Formula & Case & Theory & Remark & q (E$_{VBM}$ ≤ E$_F$ ≤ E$_{CBM}$, InAs) [e] \\
\hline
H_i near the Al$_2$O$_3$/InAs(001) interface with In termination & 7.1 Å into the InAs from interface 1, the upper cation-terminated (001) face of InAs against Al2O3, bonded to 1 As at charge +1, bonded to 1 In at charge -1 & HSE06 & one site in one model; shallow levels aren't counted & 1 \\